Simulation summary

[linear response in PBEsol] SrRu2As2 in I4/mmm: electron-phonon coupling λ = 0.42
[linear response in PBEsol] LuCoGa5 in P4/mmm: electron-phonon coupling λ = 0.25
[linear response in PBEsol] CaAg2Tl in Pmma: electron-phonon coupling λ = 0.40
[linear response in PBEsol] HgSn7 in P6/mmm: electron-phonon coupling λ = 0.87